Simulation summary

## Ru(0001) with 1 ML of H in fcc sites, N atom (in a molecule with no bond to the surface; bonded to 2 C and Si) of intact adsorbed SiMe3(NEt2), adsorption density 0.99 nm⁻²
r2SCAN on r2SCAN+rVV10 geometries results
remark: at best metastable, as a reacted form is lower; the hole is probably overscreened in this small cell
Bader charge of N with the core hole (hole charge included): -1.34 e
adsorbate's uptake of Bader electrons in response to core ionisation (overstates the charge transfer): 0.23

## CH3CH2CH2(ads) → CH3CH2CH(ads) + H(ads) on Ti5Si3(0001) with mixed Si/Ti termination
harmonic transition-state theory on r2SCAN+rVV10//rev-vdW-DF2 results
remark: the same calculation in rev-vdW-DF2 missed its lab check on barriers; run without spin, with rev-vdW-DF2's change with spin added; the program warned about an electronic state; the barrier may be too low, as DFT didn't follow the whole path
log10 of the forward rate constant in s⁻¹ at 200 °C: 3.5
log10 of the forward rate constant in s⁻¹ at 300 °C: 5.3
log10 of the forward rate constant in s⁻¹ at 400 °C: 6.5
log10 of the reverse rate coefficient in s⁻¹ per surface site at 300 °C, for unit coverages of the reacting species: -2.8

## gas-phase reaction MoH2Cp2 + Si(OCH3)(OSiH3)3 → MoH(OSi(OSiH3)3)Cp2 + CH4, second reactant: a molecular model of a methoxy group; surface modeled: silica
PW6B95-D3(BJ)//ωB97X-D3(BJ) results
remark: not checked against measurements
H(TS) − ΣH(isolated starting reactants) at 298 K for step 2 of 2 on the singlet path: 65.1 kJ/mol

## c-BN:Ge (F-43m) with Ge_B on 3.12% of B sites, 2.7×10²¹ cm⁻³, neutral dopants in a periodic supercell, undoped r2SCAN lattice parameters, without SOC
r2SCAN results
remark: not checked against measurements
relative band velocity at E_F (doped/undoped, with the dopant-array band-folding correction): 0.98
unfolded spectral weight at the Fermi level: 96 %
proportion of the band's wavefunction weight on Ge sites at E = E_F: 9.8 %
projected weight of the undoped band on the atom to be replaced, at the Fermi surface: 1.9 %

## amorphous Ga-Zn-O with Ga:Zn = 1:2, O atom (bonded to 3 Ga and 1 Zn; 2.91 Å from the defect) at an O vacancy (charge +2; the missing O was bonded to 2 Ga and 1 Zn; nearest metals Zn at 2.8 Å, Ga at 2.9 Å, Ga at 3.0 Å, Zn at 3.0 Å and Ga at 3.3 Å)
HSE06 on r2SCAN geometries results
remark: such values missed their lab check; a learned potential made the glass; includes a lasting rearrangement of the glass
¹⁷O C_Q: -2.26 MHz

## Ga adatom on bare InP(110)
rev-vdW-DF2 results
remark: the same calculation in r2SCAN+rVV10 missed its lab check on barriers
minimum activation energy for surface diffusion by hopping: 0.164 eV
E_d (hopping, second easiest direction): 0.420 eV

## rocksalt MgO with 4 Mg replaced by Be in a supercell of 16 formula units, one quasirandom cell, (111) film pseudomorphic on TiN, P1 space group, pseudocubic axes ordered a ≤ b ≤ c
r2SCAN+rVV10 results
remark: this method missed its lab check; for one orientation of the dopants; the film keeps a shear from its dopants' order; r2SCAN+rVV10 missed a lab check of how strain shifts anatase's soft mode
frequency of the soft mode polarized along c: 437 cm⁻¹
soft-mode fraction of the ionic dielectric constant along a: 0.06
ratio of the soft-mode dielectric strength to the ionic permittivity along c: 0.10

## Ir(C2H4)2Cp/N2H4 thermal ALD process for Ir on Ir(111), doses: 10 Pa for 2 s then 100 Pa for 10 s, with 5 s purges
a mean-field microkinetic model on optB88-vdW//rev-vdW-DF2 (worse than guessing on published processes) results
remark: this model missed its lab check; the model has no sink for the precursor's carbon, so any that stays limits growth; no growth of Ir, with solid C favoured; that may be false, as this functional puts deposition too far uphill
net number of Ir atoms deposited per unit area per cycle at 200 °C: 0.0072 atoms/nm²

## zinc-blende Si0.5Ge0.5 (space group F-43m), Au substitutional on Si, an ordered alloy, charge 0, spin 1/2, about Cs symmetry, nucleus: Au with 4 Ge at 2.43 to 2.51 Å, part of the defect, 2.5 Å from the atom with the most spin
HSE06 results
remark: transition-metal guests' couplings missed their lab check; not the lowest state that a search found; the ground state is unsure; sensitive to the k-mesh; rough, as it's sensitive to the k-mesh; the orbital term is left out, and may be large
¹⁹⁷Au principal hyperfine coupling constant of smallest magnitude: -8.52 MHz
¹⁹⁷Au principal hyperfine coupling constant of intermediate magnitude: -33.3 MHz
largest-magnitude principal value of the ¹⁹⁷Au hyperfine tensor: -73.7 MHz
core-polarization contribution to the isotropic ¹⁹⁷Au hyperfine coupling: -5.75 MHz

## amorphous 1:3:6 indium-gallium-zinc oxide, O atom (bonded to 1 Ga and 3 Zn at 1.90 to 2.09 Å), pristine structure from quench run 5
LAK on r2SCAN geometries results
remark: such values missed their lab check; a learned potential made the glass; the sign means little, as η is near 1
¹⁷O C_Q: 2.50 MHz

## AlSc (space group Pm-3m), vacancy-mediated Hf diffusion, substitutional on the Sc site, paired with V_Sc
r2SCAN results
remark: not checked against measurements; the whole cell distorts, so it may depend on the cell's size; activation energies built on it missed their lab check
migration energy for three-dimensional diffusion: 1.72 eV
peak energy of the highest impurity–vacancy exchange step, measured from the most strongly bound impurity–vacancy pair: 1.72 eV

## gallium-doped Hf0.5Zr0.5O2 in the polar Pca2_1 phase, Ga on 12.5% of cation sites with compensating V_O on 3.12% of O sites, 0% biaxially strained (001) film, disorder represented by a single Hf14Zr14Ga4O62 SQS, concerted polarization flip via Pbcm as the oxygens pass between cations from one side of their plane to the other
HSE06 on r2SCAN+rVV10 geometries results
remark: not checked against measurements; includes an atom's hop to another site
ΔE_sw (switching barrier): 174.3 meV per formula unit

## β-ZrF4(100), reaction Zr(tfac)2* + F* + Htfac(g) → Zr(tfac)3* + HF(g) (tfac = trifluoroacetylacetonate) at a top Zr atom (originally bonded to 6 F), 1.54 nm² cell
r2SCAN+rVV10 results
remark: not checked against measurements; a state may be metastable; crowded by its periodic images
energy change on ligand uptake: 0.02 eV

## RhSi (space group Pnma), Nb substitutional on Rh, rich limits from the elemental reference phases or the onset of spontaneous vacancy formation, neglecting secondary compound phases
optB86b-vdW on r2SCAN geometries results
remark: not checked against measurements; may not be converged with the cell's size
solution energy of Nb under Rh-rich conditions, relative to bulk Nb: 1.83 eV
solution energy of Nb under Si-rich conditions, relative to bulk Nb: 0.26 eV

## InF3(01-12) surface, reaction In(DME)* + 3 F* → In vacancy + InF3(DME)(g) (DME = 1,2-dimethoxyethane) at a top In atom (originally bonded to 6 F), surface unit cell of 1.17 nm²
RPBE//r2SCAN+rVV10 results
remark: not checked against measurements
energy to desorb the etch product: 2.21 eV

## monoclinic O2Zr, Rh substitutional on Zr, charge -2, spin 1/2, about C1 symmetry, nucleus: O with 3 Zr at 2.11 to 2.23 Å and 1 Rh at 2.19 Å, 2.19 Å from the atom with the most spin
PBEsol on HSE06 geometries results
remark: this charge is never the stable one
isotropic hyperfine parameter a for ¹⁷O: -22.4 MHz
¹⁷O anisotropic HFCC A_aniso (A∥ = A_iso + 2A_aniso): -2.63 MHz
electric quadrupole interaction constant eQV_zz/h of O-17: -2.80 MHz
N↑ − N↓ in the atom's Voronoi cell: 0.020 electrons

## Pt(CH2CHCH2)2* → Pt(CH2CHCH2)(CH2CHCH)* + H* elementary reaction on Si-terminated PtSi ((011) facet, axes b < a < c) with an Pt precoverage of 17.7 per nm², 1.58 nm² surface supercell
optB88-vdW//rev-vdW-DF2 results
remark: the same calculation in rev-vdW-DF2 missed its lab check on clean surfaces' barriers; DFT didn't follow the whole path; it binds differently on the clean surface
E_TS(covered) − E_TS(clean), both relative to the gas phase: 0.95 eV

## the aqueous cleavage of the Ti-O bond of Ti(OH)F2-OTi(OH)3 (a cluster model of TiO2) by HF2⁻, 3 further explicit waters, etchant at 1 mol/L, a path on which the metal first binds the new group
ωB97M-V/C-PCM//B3LYP-D4 results
remark: this method missed its lab check; the change with temperature is unreliable; the metal has fewer neighbors than in many solids, so may react far more easily than its film; the metal may hold too few waters; ωB97M-V's barriers on metals are below measured ones; forms with a further bridge, which can be much lower, were left out
common logarithm of the transition-state theory (TST) rate per bond per second in 1 molar etchant at 80 °C: 1.9

## sublimation 1/2 Nb2(OiPr)8(OMe)2(s) → NbC13H31O5(g), hypothetical molecular crystal built by substitution in the Ta analogue's structure, P-1, 1 f.u. in the primitive cell
PBE0-D4//rev-vdW-DF2 results
remark: the same calculation in rev-vdW-DF2 missed its lab check on differences between like compounds
ΔE_sub (static, no vibrations): 124.3 kJ/mol
heat of sublimation at 298 K: 120.4 kJ/mol

## LaCl3(10-10) surface, reaction La(NH2)2* + Cl* → La vacancy + LaCl(NH2)2(g) at a top La atom (originally bonded to 8 Cl), surface unit cell of 1.96 nm²
RPBE//r2SCAN+rVV10 results
remark: not checked against measurements
energy to desorb the etch product: 2.56 eV

## the reaction Al(iPr-amd)(CH3)* → Al(iPr-amd)* + CH3* on Al/Cu-terminated θ-CuAl2(101), iPr-amd: N,N'-diisopropylacetamidinate
rev-vdW-DF2 results
remark: this method missed its lab check
activation energy from the adsorbed reactant: 0.62 eV

## the reaction Si3H8* → SiH3SiHSiH3* + H* on Ni/Si-terminated NiSi(111) precovered with 1.9 dmap per nm², 1.54 nm² cell, dmap: 1-dimethylamino-2-propoxide
rev-vdW-DF2 results
remark: this method missed its lab check on clean surfaces' barriers; an adsorbed state may be short-lived; it may split as it lands; the layer has a lower arrangement that the search missed
activation energy from the adsorbed reactant: 0.20 eV

## HfO2 (space group Pca21), La on Hf's site, charge +2, spin 3/2, about C1 symmetry, nucleus: Hf with 7 O at 2.01 to 2.21 Å, 2.19 Å from the atom with the most spin
HSE06 results
remark: a lower, rearranged state exists; the ground state is unsure; the defect's images may have set the spin's place; the electron may be partly the host's own; the isotropic part lacks core polarization
smallest-magnitude principal value of the ¹⁷⁷Hf hyperfine tensor: -10.0 MHz
intermediate-magnitude principal value of the ¹⁷⁷Hf hyperfine tensor: -10.3 MHz
¹⁷⁷Hf A-tensor eigenvalue of largest magnitude: -10.9 MHz

## SiH3N(CH3)2* → N(CH3)2* + SiH3* on Cl-precovered, Si-terminated CoSi2(111) (9.0 Cl/nm²), 1.12 nm² surface supercell
harmonic transition-state theory on RPBE//rev-vdW-DF2 results
remark: the surface itself rearranges; the layer rearranges into a higher form than its reference, and a lower one may exist; may include a further rebuilding of the surface; a lower path may have been missed; no saddle, and the path may rise further; may be too fast, as any rise to the separated fragments isn't counted
log10 of the reactive uptake coefficient at 300 °C, excluding site blocking by the layer: -30.5